First-principles data

Calculations on Nd2Pd3Sb4 (P4mm) with r2SCAN+rVV10 (remark: 4f moments left out) yield a net moment of 0.00 μB per atom.